DFT results

We ran PBEsol on Na$_{\mathrm{Cs}}$ in rhombohedral CsK$_{2}$Au$_{3}$Sb$_{2}$ (R$\bar{3}$m, #166) (on 1 of 4 sublattice sites) and found that its substitution energy is 0.7 eV.
We ran r2SCAN on a (110)-oriented orthorhombic Y$_{2}$CuTe surface (Cmcm, #63) (slab thickness = 7.9 Å) and found that its E$_{surf}$ is 1.1 J/m².
When tetragonal Ta$_{2}$MnFe (P4/mmm, #123) is calculated with PBEsol+SOC, the average DOS within approximately ±0.2 eV of the Fermi level is 0.679 states/eV per atom, the largest atomic spin magnetic moment is 1.027 μ_B and the maximum absolute local orbital moment is 0.042 μ_B.
We ran r²SCAN+D3(BJ) on 1T-zirconium disulphide and found that its single-crystal elastic constant C44 is 10.01 GPa and its Poisson's ratio (Voigt–Reuss–Hill average) is 0.221.
When a (010)-oriented orthorhombic Ba$_{2}$Sr$_{3}$Pd surface (Immm, #71) (slab thickness = 11.9 Å) is calculated with r2SCAN, the average nearest-neighbor distance is 3.449 Å, the film thickness measured between the outermost atomic centers is 9.126 Å and the shortest nearest-neighbor distance is 2.950 Å.
When the (001) surface of K2NiF4-type potassium tetrafluorocobaltate(II) (slab thickness = 19.6 Å) is calculated with PBEsol, the computed energy band gap is 0.0 eV.
We ran PET-OMat-S (machine-learned potential) on cubic WRu$_{12}$ (Im$\bar{3}$, #204) and found that its v$_{L}$ (polycrystal) is 5.505 km/s, its transverse wave speed c$_{T}$ in a polycrystalline solid is 2.461 km/s and its elastic Debye temperature θ$_{D}$ is 338.9 K.
We ran r2SCAN on a (110)-oriented cubic K$_{2}$NaIrH$_{6}$ surface (Fm$\bar{3}$m, #225) (slab thickness = 11.3 Å) and found that its E$_{surf}$ is 0.5 J/m².
We ran r²SCAN+rVV10 on CoTeO3 (Pnma) (remark: not the ground state) and found that its magnetization M is 0.6 μ_B/atom.
We ran r2SCAN on cubic hafnium(IV) sulfide (HfS$_{2}$) (Fd$\bar{3}$m, #227) and found that its B$_{0}$ is 49 GPa. In experiments on HfS2 (P-3m1), the bulk modulus is 31.9 GPa.
We ran r2SCAN on KRb3Al4As4O2 (P1) and found that its electron effective mass is 0.35 m0.
We ran MACE-MPA-0 (machine-learned potential) on triclinic LiCdInTe$_{2}$Se (P1, #1) and found that its shear modulus (VRH average) is 12.96 GPa, its aggregate Young's modulus Y (VRH) is 33.66 GPa, its E$_{mix}$ (ref. LiCdInSe$_{3}$ and LiCdInTe$_{3}$, both Cm) is -10.94 meV atom⁻¹, its Poisson's ratio (Voigt–Reuss–Hill average) is 0.298, its v$_{L}$ (polycrystal) is 3.034 km/s and its transverse wave speed c$_{T}$ in a polycrystalline solid is 1.627 km/s.
We ran HSE06 on Be$_{\mathrm{Mg}}$ in pyrite-type magnesium dioxide (on 1 of 16 sublattice sites) and found that its substitution energy is 1.7 eV.
When Cu$_{\mathrm{Ni}}$ in orthorhombic BaNiGa$_{2}$ (Cmcm, #63) (on 1 of 8 sublattice sites) is calculated with r2SCAN, the substitution energy is 0.3 eV.
When Au$_{\mathrm{Ni}}$ (site 1 of 2) in tetragonal Ni$_{2}$CuAl (I$\bar{4}$m2, #119) (on 1 of 16 sublattice sites) is calculated with PBEsol, the length of lattice vector a is 3.572 Å, the unit-cell parameter c is 7.204 Å, the avg. dopant–NN distance (12 neighbors) is 2.603 Å and the change in cell volume per atom is 2.103 %.
We ran HSE06 on chalcopyrite cadmium tin diarsenide (I$\bar{4}$2d, #122) and found that its computed energy band gap is 0.3 eV. When it is measured, the band gap is 0.26 eV (chalcopyrite).
We ran PBEsol on a (10$\bar{1}$0)-oriented trigonal MgCd$_{3}$Zn$_{2}$S$_{6}$ surface (P31m, #157) (slab thickness = 6.0 Å) and found that its electron affinity is 3.8 eV.
We ran PBEsol+D3(BJ) on a (100)-oriented orthorhombic Ca$_{6}$Mg$_{5}$Al surface (Immm, #71) (slab thickness = 8.2 Å) (remark: doubtful: it includes the strain energy of another functional's geometry) and found that its E$_{surf}$ is 0.9 J/m².
When a (100)-oriented film of HfPtPd$_{2}$ (~10 Å slab cut parallel to {110} of the tetragonal parent structure, with Cu occupying the outermost Pd sites) is calculated with PBEsol, the vacuum work function is 4.3 eV.
When the (110) surface of RbAlS2 (Ama2) (13.1 Å film) is calculated with N12, the computed energy band gap is 2.9 eV.
We ran HSE06 on a (010)-oriented monoclinic Mg$_{2}$Pd$_{3}$As$_{2}$ surface (C2/m, #12) (slab thickness = 9.2 Å) and found that its vacuum work function is 4.4 eV.
We ran r2SCAN on S$_{\mathrm{O}}$ in β-CeZnPO (on 1 of 8 sublattice sites) and found that its average DOS within approximately ±0.4 eV of the Fermi level is 0.407 states/eV per atom, its degree of spin polarisation around E$_{F}$ is 94.41 %, its total magnetic moment per cell is 8 μ_B and its largest atomic spin magnetic moment is 0.953 μ_B.
We ran PBEsol on rhombohedral Ru$_{5}$Co$_{2}$ (R$\bar{3}$m, #166) (remark: without LO-TO splitting) and found that its highest phonon wavenumber at q = 0 (without LO–TO splitting) is 269 cm-1.
We ran optB88-vdW on a (10$\bar{1}$0)-oriented trigonal KRhSe$_{2}$ surface (P$\bar{3}$m1, #164) (slab thickness = 16.5 Å) and found that its VBM depth below vacuum is 3.0 eV.